DFT results

BEEF-vdW run on NaGeP (space group P3m1), neutral Ge vacancy, 72-atom cell, from the pure elements (remark: doubtful: it includes the strain energy of another functional's geometry) finished: E_form = 2.48 eV
SevenNet-l3i5 (machine-learned potential) run on BaCo2Ga9 (space group P6/mmm), neutral Xe_i defect, 24-atom host supercell, chemical potentials taken from the elemental phases finished: E_form = 5.14 eV
vdW-DF-cx run on InGa5Sb6 (space group P3m1), neutral V_Ga defect (site 3 of 5), 48-atom host supercell, chemical potentials taken from the elemental phases (remark: doubtful: it includes the strain energy of another functional's geometry) finished: E_form = 1.73 eV
PET-OMAD-S (machine-learned potential) run on PtAu7 (space group Fm-3m), neutral V_Au defect (next to 10 Au and 2 Pt), supercell of 32 atoms, under gold-rich conditions finished: E_form = 0.73 eV
DFT-PBEsol run on ordered Hf0.75Zr0.25Co (space group R-3m), neutral V_Hf defect (site 1 of 2), 32-atom host supercell, chemical potentials taken from the elemental phases finished: E_form = 2.33 eV
DFT-HSE06 run on AgSn2InTe4 (space group P2/m), neutral Sn-on-Te antisite (next to 1 Ag, 2 In and 3 Sn), 32-atom cell, from the pure elements (remark: doubtful: it includes the strain energy of another functional's geometry) finished: E_form = 1.04 eV
DFT-r2SCAN run on La2PtPdP2 (space group P-6m2), neutral V_P defect (next to 3 Pt), 24-atom host supercell, chemical potentials taken from the elemental phases finished: E_form = 3.35 eV
MACE-MPA-0 (machine-learned potential) run on HfPtNiZn (space group F-43m), neutral Pt_Hf defect, 32-atom host supercell, chemical potentials taken from the elemental phases finished: E_form = 1.34 eV